Calculated properties

the gas-phase reaction SiBr3N(CH3)2 → SiBr3NCH3 + CH3; a collision-limit estimate on PBE0-D3(BJ) with Lindemann falloff (remark: not checked against measurements); log10 of the upper limit to the rate constant in s⁻¹ at 300 °C in 100 Pa of N2: -12.5
gas-phase reaction Al(CH3CH(CH2)CH3)2Cp → Al(CH3CH(CH2)CH3)2 + Cp; a collision-limit estimate on ωB97M(2)//PBE0-D3(BJ) with Lindemann falloff (remark: not checked against measurements); log10 of the upper limit to the rate constant in s⁻¹ at 300 °C in 100 Pa of N2: -11.3
gas-phase reaction CH3C(CH3)NCCH → CH3C(CH2)NCCH + H; a collision-limit estimate on PBE0-D3(BJ) with Lindemann falloff (remark: not checked against measurements); log10 of the upper limit to the rate constant in s⁻¹ at 300 °C in 100 Pa of N2: -14.8
the gas-phase reaction Al(CH3CH(CH2)CH3)2(dmap) → Al(CH3CH(CH2)CH3)(dmap) + CH3CH(CH2)CH3, dmap: 1-dimethylamino-2-propoxide; a collision-limit estimate on ωB97M(2)//PBE0-D3(BJ) with Lindemann falloff (remark: not checked against measurements); log10 of the upper limit to the rate constant in s⁻¹ at 300 °C in 100 Pa of N2: -11.0
gas-phase reaction Ni(CO)4 → Ni(CO)3 + CO; a collision-limit estimate on PBE0-D3(BJ) with Lindemann falloff (remark: not checked against measurements); log10 of the upper limit to the rate constant in s⁻¹ at 300 °C in 100 Pa of N2: 4.7
the gas-phase reaction CH3CH(CH3)CH3 → CH3CHCH3 + CH3; a collision-limit estimate on r²SCAN-D4//PBE0-D3(BJ) with Lindemann falloff (remark: not checked against measurements); log10 of the upper limit to the rate constant in s⁻¹ at 300 °C in 100 Pa of N2: -9.9
the gas-phase reaction SiF(CH3)3 → SiF(CH3)2 + CH3; a collision-limit estimate on r²SCAN-D4//PBE0-D3(BJ) with Lindemann falloff (remark: not checked against measurements); log10 of the upper limit to the rate constant in s⁻¹ at 300 °C in 100 Pa of N2: -14.6
gas-phase reaction Mo(PhMe)2 → Mo(PhMe) + PhMe; a collision-limit estimate on ωB97M-V//PBE0-D3(BJ) with Lindemann falloff (remark: not checked against measurements; unsure, as CCSD(T) disagrees); log10 of the upper limit to the rate constant in s⁻¹ at 300 °C in 100 Pa of N2: -10.2